First-principles data

* a-SiO₂ (4.1 OH/nm²), band of the rock of CH3 bonded to Si (mixed with the antisymmetric Si-C stretch of CH3 bonded to Si; the 2nd highest in wavenumber of 3 such; 2 modes per cell) at the reacting site after the step O-H* + SiMe3Cl → O-SiMe3* + HCl, slab model with a cell area of 1.5 nm²: DFT-PBEsol (remark: not checked against measurements; one small patch, and a learned potential made the glass; the product may have lower forms; rough, from few k-points) infrared intensity (per cell, summed over both in-plane directions) 51 km/mol
* oxygen interstitial in low-density a-InGaZnO₄ with a density of 4.75 g cm⁻³, at a site where it rests at charge 0 as a peroxide ion, with O bonded to Zn at 1.96 Å, Ga at 2.13 Å, and O bonded to Zn at 2.02 Å, In at 2.16 Å: HSE06 (relaxed in HSE06) (remark: a learned potential made the glass; not checked against measurements, and a related check on crystals missed; one site in one model) transition level below conduction band (0/-1) 1.08 eV, transition level below conduction band (-1/-2) 0.86 eV, transition level above valence band (0/-2) 1.75 eV, transition level above valence band (0/-1) 1.64 eV, transition level above valence band (-1/-2) 1.86 eV
* Si, hydrogen-platinum pair (Hᵢ–Pt_Si), total magnetic moment 1 μB for q = 0 and 0 μB for q = -1: HISS (remark: the spin is unsure; the carrier changes its orbital on the way; such barriers missed their lab check, and real ones can be far lower) Marcus capture barrier (hole capture at charge -1) 0.73 eV
* surface reaction Al(CH₃)Cl_ads → Al(CH₃)_ads + Cl_ads on single-crystal Ru(0001): rev-vdW-DF2 Al-Cl distance in the transition state (breaking bond) 2.48 Å, magnitude of the transition state's imaginary frequency (rigid slab) 52 cm-1, net Bader charge on the adsorbate in the transition state 0.58 e, zero-point correction to the forward barrier -0.01 eV